Computed values

wurtzite AlN (P6<sub>3</sub>mc, No. 186), hafnium–hafnium complex (Hf<sub>Al</sub>–Hf<sub>Al</sub>), energetically preferred configuration in each charge state / HSE06 hybrid DFT (remark: not checked against measurements) / change in formation energy at a hydrostatic volume change of -1.5% (charge +1, Fermi level at the valence band top): 349 meV / change in formation energy at a hydrostatic volume change of +1.5% (charge +1, Fermi level at the valence band top): -336 meV / change in formation energy at -2% biaxial strain in the (001) plane (charge +1, Fermi level at the valence band top): 580 meV / change in formation energy at +2% biaxial strain in the (001) plane (charge +1, Fermi level at the valence band top): -627 meV / change in formation energy at -1% strain under uniaxial stress along [100] in the most favourable orientation (charge +1, Fermi level at the valence band top): 82 meV / change in formation energy at +1% strain under uniaxial stress along [100] in the most favourable orientation (charge +1, Fermi level at the valence band top): -117 meV
diamond cubic Si (Fd-3m, No. 227), boron–platinum complex (B<sub>Si</sub>–Pt<sub>Si</sub>), energetically preferred configuration in each charge state / HSE06 hybrid DFT / change in formation energy at a hydrostatic volume change of -1.5% (charge -1, Fermi level at the valence band top): -207 meV / change in formation energy at a hydrostatic volume change of +1.5% (charge -1, Fermi level at the valence band top): 198 meV / change in formation energy at -2% biaxial strain in the (001) plane in the most favourable orientation (charge -1, Fermi level at the valence band top): -721 meV / change in formation energy at +2% biaxial strain in the (001) plane in the most favourable orientation (charge -1, Fermi level at the valence band top): 45 meV / change in formation energy at -1% strain under uniaxial stress along [110] in the most favourable orientation (charge -1, Fermi level at the valence band top): -218 meV / change in formation energy at +1% strain under uniaxial stress along [110] in the most favourable orientation (charge -1, Fermi level at the valence band top): -42 meV
zinc-blende CdTe, cobalt-for-cadmium substitution, energetically preferred configuration in each charge state / HSE06 hybrid DFT (remark: not checked against measurements) / change in formation energy at a hydrostatic volume change of -1.5% (charge 0): -60 meV / change in formation energy at a hydrostatic volume change of +1.5% (charge 0): 57 meV / change in formation energy at -2% biaxial strain in the (001) plane (charge 0): -55 meV / change in formation energy at +2% biaxial strain in the (001) plane (charge 0): 55 meV / change in formation energy at -1% strain under uniaxial stress along [110] (charge 0): -14 meV / change in formation energy at +1% strain under uniaxial stress along [110] (charge 0): 14 meV
monoclinic Ga<sub>2</sub>O<sub>3</sub>, germanium–nitrogen complex (Ge<sub>Ga</sub>–N<sub>O</sub>), energetically preferred configuration in each charge state / HSE06 hybrid DFT (remark: the supercell may bias an open shell's anisotropy; not checked against measurements) / change in formation energy at a hydrostatic volume change of -1.5% (charge +1, Fermi level at the valence band top): 16 meV / change in formation energy at a hydrostatic volume change of +1.5% (charge +1, Fermi level at the valence band top): -17 meV / change in formation energy at -2% biaxial strain in the (001) plane (charge +1, Fermi level at the valence band top): 101 meV / change in formation energy at +2% biaxial strain in the (001) plane (charge +1, Fermi level at the valence band top): -16 meV / change in formation energy at -1% strain under uniaxial stress along [100] (charge +1, Fermi level at the valence band top): 15 meV / change in formation energy at +1% strain under uniaxial stress along [100] (charge +1, Fermi level at the valence band top): -15 meV
rutile SnO2 (P42/mnm), Ga on Sn's site next to Ta on Sn's site, in its lowest form at each charge / HSE06 hybrid DFT (remark: not checked against measurements) / change in formation energy at a hydrostatic volume change of -1.5% (charge 0): -129 meV / change in formation energy at a hydrostatic volume change of +1.5% (charge 0): 122 meV / change in formation energy at -2% biaxial strain in the (001) plane (charge 0): -164 meV / change in formation energy at +2% biaxial strain in the (001) plane (charge 0): 122 meV / change in formation energy at -1% strain under uniaxial stress along [100] (charge 0): -14 meV / change in formation energy at +1% strain under uniaxial stress along [100] (charge 0): 16 meV
hexagonal GaN, boron–beryllium complex (B<sub>Ga</sub>–Be<sub>Ga</sub>), energetically preferred configuration in each charge state / HSE06 hybrid DFT (remark: not checked against measurements) / change in formation energy at a hydrostatic volume change of -1.5% (charge 0): -309 meV / change in formation energy at a hydrostatic volume change of +1.5% (charge 0): 291 meV / change in formation energy at -2% biaxial strain in the (001) plane (charge 0): -802 meV / change in formation energy at +2% biaxial strain in the (001) plane (charge 0): 724 meV / change in formation energy at -1% strain under uniaxial stress along [100] in the most favourable orientation (charge 0): -135 meV / change in formation energy at +1% strain under uniaxial stress along [100] in the most favourable orientation (charge 0): 126 meV
C-type Y<sub>2</sub>O<sub>3</sub>, hafnium–nitrogen complex (Hf<sub>Y</sub>–N<sub>O</sub>), energetically preferred configuration in each charge state / HSE06 hybrid DFT (remark: the supercell may bias an open shell's anisotropy; not checked against measurements) / change in formation energy at a hydrostatic volume change of -1.5% (charge +1, Fermi level at the valence band top): -70 meV / change in formation energy at a hydrostatic volume change of +1.5% (charge +1, Fermi level at the valence band top): 68 meV / change in formation energy at -2% biaxial strain in the (001) plane in the most favourable orientation (charge +1, Fermi level at the valence band top): -87 meV / change in formation energy at +2% biaxial strain in the (001) plane in the most favourable orientation (charge +1, Fermi level at the valence band top): 140 meV / change in formation energy at -1% strain under uniaxial stress along [110] in the most favourable orientation (charge +1, Fermi level at the valence band top): -31 meV / change in formation energy at +1% strain under uniaxial stress along [110] in the most favourable orientation (charge +1, Fermi level at the valence band top): 8 meV
HfO2 (Pca21), Ta on Hf's site next to Y on Hf's site, in its lowest form at each charge / HSE06 hybrid DFT (remark: not checked against measurements) / change in formation energy at a hydrostatic volume change of -1.5% (charge 0): 72 meV / change in formation energy at a hydrostatic volume change of +1.5% (charge 0): -77 meV / change in formation energy at -2% biaxial strain in the (001) plane (charge 0): 120 meV / change in formation energy at +2% biaxial strain in the (001) plane (charge 0): -158 meV / change in formation energy at -1% strain under uniaxial stress along [100] (charge 0): 22 meV / change in formation energy at +1% strain under uniaxial stress along [100] (charge 0): -26 meV
4H-SiC, magnesium–oxygen complex (Mg<sub>Si</sub>–O<sub>i</sub>), energetically preferred configuration in each charge state / HSE06 hybrid DFT (remark: not checked against measurements) / change in formation energy at a hydrostatic volume change of -1.5% (charge -1, Fermi level at the valence band top): 366 meV / change in formation energy at a hydrostatic volume change of +1.5% (charge -1, Fermi level at the valence band top): -359 meV / change in formation energy at -2% biaxial strain in the (001) plane (charge -1, Fermi level at the valence band top): 584 meV / change in formation energy at +2% biaxial strain in the (001) plane (charge -1, Fermi level at the valence band top): -810 meV / change in formation energy at -1% strain under uniaxial stress along [100] in the most favourable orientation (charge -1, Fermi level at the valence band top): 32 meV / change in formation energy at +1% strain under uniaxial stress along [100] in the most favourable orientation (charge -1, Fermi level at the valence band top): -196 meV
B1 MgO, boron–sodium complex (B<sub>Mg</sub>–Na<sub>Mg</sub>), energetically preferred configuration in each charge state / HSE06 hybrid DFT (remark: the supercell may bias an open shell's anisotropy; not checked against measurements) / change in formation energy at a hydrostatic volume change of -1.5% (charge +1, Fermi level at the valence band top): 138 meV / change in formation energy at a hydrostatic volume change of +1.5% (charge +1, Fermi level at the valence band top): -144 meV / change in formation energy at -2% biaxial strain in the (001) plane in the most favourable orientation (charge +1, Fermi level at the valence band top): 244 meV / change in formation energy at +2% biaxial strain in the (001) plane in the most favourable orientation (charge +1, Fermi level at the valence band top): -313 meV / change in formation energy at -1% strain under uniaxial stress along [110] in the most favourable orientation (charge +1, Fermi level at the valence band top): 51 meV / change in formation energy at +1% strain under uniaxial stress along [110] in the most favourable orientation (charge +1, Fermi level at the valence band top): -52 meV
β-Si3N4 (P63/m), C on N's site next to C on Si's site, in its lowest form at each charge / HSE06 hybrid DFT (remark: the supercell may bias an open shell's anisotropy; not checked against measurements) / change in formation energy at a hydrostatic volume change of -1.5% (charge 0): -185 meV / change in formation energy at a hydrostatic volume change of +1.5% (charge 0): 177 meV / change in formation energy at -2% biaxial strain in the (001) plane (charge 0): -263 meV / change in formation energy at +2% biaxial strain in the (001) plane (charge 0): 196 meV / change in formation energy at -1% strain under uniaxial stress along [100] in the most favourable orientation (charge 0): -53 meV / change in formation energy at +1% strain under uniaxial stress along [100] in the most favourable orientation (charge 0): 12 meV
rhombohedral perovskite AlLaO<sub>3</sub>, magnesium–nitrogen complex (Mg<sub>Al</sub>–N<sub>O</sub>), energetically preferred configuration in each charge state / HSE06 hybrid DFT (remark: rough, as the host's stress is far from linear; the supercell may bias an open shell's anisotropy; not checked against measurements) / change in formation energy at a hydrostatic volume change of -1.5% (charge +3, Fermi level at the valence band top): 342 meV / change in formation energy at a hydrostatic volume change of +1.5% (charge +3, Fermi level at the valence band top): -346 meV / change in formation energy at +2% biaxial strain in the (001) plane (charge +3, Fermi level at the valence band top): -369 meV / change in formation energy at -1% strain under uniaxial stress along [100] in the most favourable orientation (charge +3, Fermi level at the valence band top): 120 meV / change in formation energy at +1% strain under uniaxial stress along [100] in the most favourable orientation (charge +3, Fermi level at the valence band top): -52 meV
cubic Sc2O3 (Ia-3), F on O's site next to Mg on Sc's site, in its lowest form at each charge / HSE06 hybrid DFT (remark: not checked against measurements) / change in formation energy at a hydrostatic volume change of -1.5% (charge 0): -18 meV / change in formation energy at a hydrostatic volume change of +1.5% (charge 0): 12 meV / change in formation energy at -2% biaxial strain in the (001) plane in the most favourable orientation (charge 0): -57 meV / change in formation energy at +2% biaxial strain in the (001) plane in the most favourable orientation (charge 0): -9 meV / change in formation energy at -1% strain under uniaxial stress along [110] in the most favourable orientation (charge 0): -12 meV / change in formation energy at +1% strain under uniaxial stress along [110] in the most favourable orientation (charge 0): -6 meV
ZrHfO<sub>4</sub> (Pc, No. 7), fluorine–lanthanum complex (F<sub>O</sub>–La<sub>Hf</sub>), ordered phase of the alloy, minimum-energy defect configuration at each q / HSE06 hybrid DFT (remark: not checked against measurements) / change in formation energy at a hydrostatic volume change of -1.5% (charge -2, Fermi level at the valence band top): 380 meV / change in formation energy at a hydrostatic volume change of +1.5% (charge -2, Fermi level at the valence band top): -362 meV / change in formation energy at -2% biaxial strain in the (001) plane (charge -2, Fermi level at the valence band top): 427 meV / change in formation energy at +2% biaxial strain in the (001) plane (charge -2, Fermi level at the valence band top): -523 meV / change in formation energy at -1% strain under uniaxial stress along [100] (charge -2, Fermi level at the valence band top): 38 meV / change in formation energy at +1% strain under uniaxial stress along [100] (charge -2, Fermi level at the valence band top): -40 meV
hexagonal La<sub>2</sub>O<sub>3</sub> (P-3m1, No. 164), yttrium–vacancy complex (Y<sub>La</sub>–V<sub>O</sub>), energetically preferred configuration in each charge state / HSE06 hybrid DFT (remark: not checked against measurements) / change in formation energy at a hydrostatic volume change of -1.5% (charge 0): 0 meV / change in formation energy at a hydrostatic volume change of +1.5% (charge 0): -11 meV / change in formation energy at -2% biaxial strain in the (001) plane (charge 0): -55 meV / change in formation energy at +2% biaxial strain in the (001) plane (charge 0): 26 meV / change in formation energy at -1% strain under uniaxial stress along [100] in the most favourable orientation (charge 0): -9 meV / change in formation energy at +1% strain under uniaxial stress along [100] in the most favourable orientation (charge 0): 1 meV
hafnon (HfSiO<sub>4</sub>), fluorine–nitrogen complex (F<sub>O</sub>–N<sub>O</sub>), energetically preferred configuration in each charge state / HSE06 hybrid DFT (remark: not checked against measurements) / change in formation energy at a hydrostatic volume change of -1.5% (charge 0): 67 meV / change in formation energy at a hydrostatic volume change of +1.5% (charge 0): -68 meV / change in formation energy at -2% biaxial strain in the (001) plane (charge 0): 93 meV / change in formation energy at +2% biaxial strain in the (001) plane (charge 0): -99 meV / change in formation energy at -1% strain under uniaxial stress along [100] in the most favourable orientation (charge 0): -5 meV / change in formation energy at +1% strain under uniaxial stress along [100] in the most favourable orientation (charge 0): -52 meV
α-Al2O3 (R-3c), C on O's site next to F on O's site, in its lowest form at each charge / HSE06 hybrid DFT (remark: the spin is unsure; the supercell may bias an open shell's anisotropy; not checked against measurements) / change in formation energy at a hydrostatic volume change of -1.5% (charge +1, Fermi level at the valence band top): 169 meV / change in formation energy at a hydrostatic volume change of +1.5% (charge +1, Fermi level at the valence band top): -168 meV / change in formation energy at -2% biaxial strain in the (001) plane (charge +1, Fermi level at the valence band top): 311 meV / change in formation energy at +2% biaxial strain in the (001) plane (charge +1, Fermi level at the valence band top): -148 meV / change in formation energy at -1% strain under uniaxial stress along [100] in the most favourable orientation (charge +1, Fermi level at the valence band top): 55 meV / change in formation energy at +1% strain under uniaxial stress along [100] in the most favourable orientation (charge +1, Fermi level at the valence band top): -28 meV
m-ZrO<sub>2</sub>, carbon–chlorine complex (C<sub>O</sub>–Cl<sub>O</sub>), energetically preferred configuration in each charge state / HSE06 hybrid DFT (remark: not checked against measurements) / change in formation energy at a hydrostatic volume change of -1.5% (charge -1, Fermi level at the valence band top): 382 meV / change in formation energy at a hydrostatic volume change of +1.5% (charge -1, Fermi level at the valence band top): -319 meV / change in formation energy at -2% biaxial strain in the (001) plane (charge -1, Fermi level at the valence band top): 390 meV / change in formation energy at +2% biaxial strain in the (001) plane (charge -1, Fermi level at the valence band top): -384 meV / change in formation energy at -1% strain under uniaxial stress along [100] (charge -1, Fermi level at the valence band top): 199 meV / change in formation energy at +1% strain under uniaxial stress along [100] (charge -1, Fermi level at the valence band top): -183 meV
alpha-quartz SiO<sub>2</sub>, arsenic–magnesium complex (As<sub>Si</sub>–Mg<sub>Si</sub>), energetically preferred configuration in each charge state / HSE06 hybrid DFT (remark: not checked against measurements) / change in formation energy at a hydrostatic volume change of -1.5% (charge -1, Fermi level at the valence band top): 39 meV / change in formation energy at a hydrostatic volume change of +1.5% (charge -1, Fermi level at the valence band top): -38 meV / change in formation energy at -2% biaxial strain in the (001) plane (charge -1, Fermi level at the valence band top): 120 meV / change in formation energy at +2% biaxial strain in the (001) plane (charge -1, Fermi level at the valence band top): -131 meV / change in formation energy at -1% strain under uniaxial stress along [100] in the most favourable orientation (charge -1, Fermi level at the valence band top): -13 meV / change in formation energy at +1% strain under uniaxial stress along [100] in the most favourable orientation (charge -1, Fermi level at the valence band top): -68 meV
wurtzite ZnO (P63mc), Pd on Zn's site, in its lowest form at each charge / HSE06 hybrid DFT (remark: not checked against measurements) / change in formation energy at a hydrostatic volume change of -1.5% (charge -1, Fermi level at the valence band top): 79 meV / change in formation energy at a hydrostatic volume change of +1.5% (charge -1, Fermi level at the valence band top): -82 meV / change in formation energy at -2% biaxial strain in the (001) plane (charge -1, Fermi level at the valence band top): 161 meV / change in formation energy at +2% biaxial strain in the (001) plane (charge -1, Fermi level at the valence band top): -192 meV / change in formation energy at -1% strain under uniaxial stress along [100] in the most favourable orientation (charge -1, Fermi level at the valence band top): -6 meV / change in formation energy at +1% strain under uniaxial stress along [100] in the most favourable orientation (charge -1, Fermi level at the valence band top): -66 meV
diamond (C), aluminum–aluminum complex (Al<sub>C</sub>–Al<sub>C</sub>), energetically preferred configuration in each charge state / HSE06 hybrid DFT (remark: the pair may not be bound) / change in formation energy at a hydrostatic volume change of -1.5% (charge -1, Fermi level at the valence band top): 791 meV / change in formation energy at a hydrostatic volume change of +1.5% (charge -1, Fermi level at the valence band top): -780 meV / change in formation energy at -2% biaxial strain in the (001) plane in the most favourable orientation (charge -1, Fermi level at the valence band top): 1484 meV / change in formation energy at +2% biaxial strain in the (001) plane in the most favourable orientation (charge -1, Fermi level at the valence band top): -2223 meV / change in formation energy at -1% strain under uniaxial stress along [110] in the most favourable orientation (charge -1, Fermi level at the valence band top): 239 meV / change in formation energy at +1% strain under uniaxial stress along [110] in the most favourable orientation (charge -1, Fermi level at the valence band top): -571 meV
B3 AlAs, beryllium–silicon complex (Be<sub>Al</sub>–Si<sub>Al</sub>), energetically preferred configuration in each charge state / HSE06 hybrid DFT (remark: not checked against measurements) / change in formation energy at a hydrostatic volume change of -1.5% (charge 0): -118 meV / change in formation energy at a hydrostatic volume change of +1.5% (charge 0): 112 meV / change in formation energy at -2% biaxial strain in the (001) plane in the most favourable orientation (charge 0): -167 meV / change in formation energy at +2% biaxial strain in the (001) plane in the most favourable orientation (charge 0): 156 meV / change in formation energy at -1% strain under uniaxial stress along [110] in the most favourable orientation (charge 0): -41 meV / change in formation energy at +1% strain under uniaxial stress along [110] in the most favourable orientation (charge 0): 38 meV
zinc-blende SiGe (F-43m, No. 216), tin–vacancy complex (Sn<sub>Ge</sub>–V<sub>Si</sub>), ordered phase of the alloy, minimum-energy defect configuration at each q / HSE06 hybrid DFT (remark: not checked against measurements) / change in formation energy at a hydrostatic volume change of -1.5% (charge -1, Fermi level at the valence band top): -102 meV / change in formation energy at a hydrostatic volume change of +1.5% (charge -1, Fermi level at the valence band top): 84 meV / change in formation energy at -2% biaxial strain in the (001) plane in the most favourable orientation (charge -1, Fermi level at the valence band top): -453 meV / change in formation energy at +2% biaxial strain in the (001) plane in the most favourable orientation (charge -1, Fermi level at the valence band top): -167 meV / change in formation energy at -1% strain under uniaxial stress along [110] in the most favourable orientation (charge -1, Fermi level at the valence band top): -194 meV / change in formation energy at +1% strain under uniaxial stress along [110] in the most favourable orientation (charge -1, Fermi level at the valence band top): -99 meV
Cu2O (Pn-3m), Cl on O's site next to a vacancy of Cu, in its lowest form at each charge / HSE06 hybrid DFT (remark: not checked against measurements) / change in formation energy at a hydrostatic volume change of -1.5% (charge 0): 34 meV / change in formation energy at a hydrostatic volume change of +1.5% (charge 0): -62 meV / change in formation energy at -2% biaxial strain in the (001) plane in the most favourable orientation (charge 0): 10 meV / change in formation energy at +2% biaxial strain in the (001) plane in the most favourable orientation (charge 0): -27 meV / change in formation energy at -1% strain under uniaxial stress along [110] in the most favourable orientation (charge 0): -1 meV / change in formation energy at +1% strain under uniaxial stress along [110] in the most favourable orientation (charge 0): -7 meV
BN (F-43m, No. 216), sulfur–silicon complex (S<sub>N</sub>–Si<sub>B</sub>), energetically preferred configuration in each charge state / HSE06 hybrid DFT (remark: the pair may not be bound; not checked against measurements) / change in formation energy at a hydrostatic volume change of -1.5% (charge +1, Fermi level at the valence band top): 644 meV / change in formation energy at a hydrostatic volume change of +1.5% (charge +1, Fermi level at the valence band top): -627 meV / change in formation energy at -2% biaxial strain in the (001) plane in the most favourable orientation (charge +1, Fermi level at the valence band top): 1446 meV / change in formation energy at +2% biaxial strain in the (001) plane in the most favourable orientation (charge +1, Fermi level at the valence band top): -1118 meV / change in formation energy at -1% strain under uniaxial stress along [110] in the most favourable orientation (charge +1, Fermi level at the valence band top): 357 meV / change in formation energy at +1% strain under uniaxial stress along [110] in the most favourable orientation (charge +1, Fermi level at the valence band top): -314 meV
Ge-I, substitutional selenium impurity, energetically preferred configuration in each charge state / HSE06 hybrid DFT / change in formation energy at a hydrostatic volume change of -1.5% (charge 0): 98 meV / change in formation energy at a hydrostatic volume change of +1.5% (charge 0): -101 meV / change in formation energy at -2% biaxial strain in the (001) plane (charge 0): 131 meV / change in formation energy at +2% biaxial strain in the (001) plane (charge 0): -208 meV / change in formation energy at -1% strain under uniaxial stress along [110] (charge 0): 27 meV / change in formation energy at +1% strain under uniaxial stress along [110] (charge 0): -59 meV
alpha-quartz GeO<sub>2</sub>, yttrium–hydrogen complex (Y<sub>Ge</sub>–H<sub>i</sub>), energetically preferred configuration in each charge state / HSE06 hybrid DFT (remark: not checked against measurements) / change in formation energy at a hydrostatic volume change of -1.5% (charge 0): 84 meV / change in formation energy at a hydrostatic volume change of +1.5% (charge 0): -88 meV / change in formation energy at -2% biaxial strain in the (001) plane (charge 0): 159 meV / change in formation energy at +2% biaxial strain in the (001) plane (charge 0): -191 meV / change in formation energy at -1% strain under uniaxial stress along [100] in the most favourable orientation (charge 0): -26 meV / change in formation energy at +1% strain under uniaxial stress along [100] in the most favourable orientation (charge 0): -76 meV
Si<sub>2</sub>N<sub>2</sub>O (Cmc2<sub>1</sub>, No. 36), aluminum–hydrogen complex (Al<sub>Si</sub>–H<sub>i</sub>), energetically preferred configuration in each charge state / HSE06 hybrid DFT (remark: the supercell may bias an open shell's anisotropy; not checked against measurements) / change in formation energy at a hydrostatic volume change of -1.5% (charge +1, Fermi level at the valence band top): 24 meV / change in formation energy at a hydrostatic volume change of +1.5% (charge +1, Fermi level at the valence band top): -47 meV / change in formation energy at -2% biaxial strain in the (001) plane (charge +1, Fermi level at the valence band top): -37 meV / change in formation energy at -1% strain under uniaxial stress along [100] (charge +1, Fermi level at the valence band top): 7 meV / change in formation energy at +1% strain under uniaxial stress along [100] (charge +1, Fermi level at the valence band top): -18 meV